DFT results

Within r²SCAN+rVV10, a surface O atom (bonded to Si, and to Si of the adsorbate; 0.5 Å below the adsorbate-free surface's top heavy atom; one of 3 alike) beside the adsorbed product of the step O-H* + (O)2Si(OEt)2* → (O)3Si(OEt)* + EtOH (earlier: Si(OEt)4 binds at O-H and loses OEt as EtOH, then the grafted group loses OEt as EtOH to another O-H) on amorphous SiO2 with 4.1 OH groups/nm² (coverage 0.69 × 10¹⁴ cm⁻²) (remark: one small patch, and a learned potential made the glass; the surface is metastable, as it has a lower form; the product may have lower forms) is found to have a bond length O-Si of 1.65 Å and a bond length O-Si (to the adsorbate) of 1.65 Å.